DFT results

A neutral interstitial Li atom in trigonal RbGeSbBr6 (P312, trigonal) (27 atoms per supercell) was studied in HSE06, where its cell spin magnetic moment equals 1 Bohr magnetons. Cu substituting for Pd in a sheet of SnPdSe4 (1 out of 6) was studied in PBEsol (remark: doubtful: the moment doesn't fit the electron count, so bands are partly filled on this k-mesh), where its cell spin magnetic moment equals 0.711 Bohr magnetons and its maximum local spin moment equals 0.131 Bohr magnetons. The neutral S vacancy (site 6 of 8) in trigonal SnTi2HfS8 (P3m1, trigonal) (36 atoms per supercell) was studied in rVV10, where its cell spin magnetic moment equals 1.998 Bohr magnetons and its maximum local spin moment equals 0.473 Bohr magnetons. Within AK13, Pd substituting for Sb in rhombohedral Sb2Se2Te (R-3m, rhombohedral) (1 out of 14) (remark: doubtful: the moment doesn't fit the electron count, so bands are partly filled on this k-mesh) is found to have a cell spin magnetic moment of 1.252 Bohr magnetons and a maximum local spin moment of 0.421 Bohr magnetons.